With r²SCAN+rVV10, we obtain for anti-Th3P4-type Gd₄Bi₃ a formation energy of -1.01 eV/atom.
With DFT (r2SCAN), we obtain for FeAsSe in P213 a formation energy of -0.16 eV/atom.
With DFT (PBEsol), we obtain for Rh₃Tl₂Pb in P6/mmm a formation energy of -0.01 eV/atom.
As measured, FeF3 (D0_12, R-3c) has a formation enthalpy of -1041.8 kJ/mol (298 K). Calculations on FeF₃ in P6₃/mcm with r²SCAN+U yield a formation energy of -2.38 eV/atom.
With DFT (r2SCAN), we obtain for V₅O₁₁ in C2/m a formation energy of -2.52 eV/atom.
Experimentally, LiBF4 (orthorhombic) has a formation enthalpy of -1876 kJ/mol, or -3.241 eV/atom (298.15 K). With DFT (r2SCAN), we obtain for LiBF₄ in I4̄ a formation energy of -3.16 eV/atom.
Calculations on TlSbO₃ in P3̄1c with DFT (r2SCAN) yield a formation energy of -1.40 eV/atom.
When ScAl2 (Fd-3m) is measured, the formation enthalpy is -141.6 kJ/mol (reaction calorimetry). Calculations on C15 ScAl₂ in Fd3̄m with DFT (r2SCAN) yield a formation energy of -0.53 eV/atom.
Calculations on PbNbS3 in Pc with DFT (r2SCAN) yield a formation energy of -0.97 eV/atom.
With DFT (r2SCAN), we obtain for B2 VRu in Pm3̄m (no spin) a formation energy of -0.28 eV/atom.
In experiments on MoCl3 (phase not stated), the formation enthalpy is -393.1 kJ/mol, or -1.019 eV/atom (298 K). With r²SCAN+rVV10, we obtain for MoCl3 in P63/mcm a formation energy of -1.25 eV/atom.
With r²SCAN+rVV10, we obtain for BaZnF₄ in Cmcm a formation energy of -3.42 eV/atom.
With DFT (r2SCAN), we obtain for La₂MnO₄ in I4/mmm a formation energy of -3.09 eV/atom.
With r²SCAN+U, we obtain for K₂NiF₅ in Immm a formation energy of -2.52 eV/atom.
With r²SCAN+rVV10, we obtain for Tl₂TeSe₄ in Pmn2₁ a formation energy of -0.20 eV/atom.
With r²SCAN+rVV10, we obtain for Tl₄SnTe₃ in I4/mcm a formation energy of -0.33 eV/atom.
Experiment gives Sb (amorphous, IV, explosive) a formation enthalpy of 2.54 kcal/mol (298 K, relative to crystalline Sb III). With DFT (PBE), we obtain for Sb in Pm-3m a formation energy of 0.05 eV/atom.
Calculations on RbPdF3 in Pm-3m with DFT (PBE) yield a formation energy of -1.86 eV/atom.
Calculations on MgMoN₂ in P6₃/mmc with DFT (r2SCAN) yield a formation energy of -0.98 eV/atom.
With DFT (r2SCAN), we obtain for Li₃LuRh₄ in Cmmm a formation energy of -0.21 eV/atom.
Calculations on Pd₃Sb in P6₃/m with DFT (r2SCAN) yield a formation energy of -0.36 eV/atom.
With DFT (r2SCAN), we obtain for AgPdZr2F11 in C2/m a formation energy of -3.13 eV/atom.
With r²SCAN+D4, we obtain for Hg₅Al₂Cl₈ in P1̄ a formation energy of -1.18 eV/atom.
With r²SCAN+rVV10, we obtain for SrSn₂As₂ in R3̄m a formation energy of -0.66 eV/atom.
With DFT (PBE), we obtain for MgMo2O7 in P42/m a formation energy of -2.13 eV/atom.
Calculations on HfAuAl in F4̄3m with DFT (PBE) yield a formation energy of -0.52 eV/atom.
With DFT (r2SCAN), we obtain for Mg₂GaO₂(BO₃) in P2/m a formation energy of -2.63 eV/atom.
Calculations on (S₄)(BBr₄)₂ in P1̄ with r²SCAN+D4 yield a formation energy of -0.30 eV/atom.
Calculations on NdRhSi in I4₁md with DFT (r2SCAN) yield a formation energy of -0.99 eV/atom.
With DFT (r2SCAN), we obtain for In3GaS4 in R3m a formation energy of -0.71 eV/atom.
Calculations on K₃BeH₅ in I4/mcm with r²SCAN+rVV10 yield a formation energy of -0.37 eV/atom.
Calculations on Li₃OF in P6₃/mmc with DFT (r2SCAN) yield a formation energy of -2.40 eV/atom.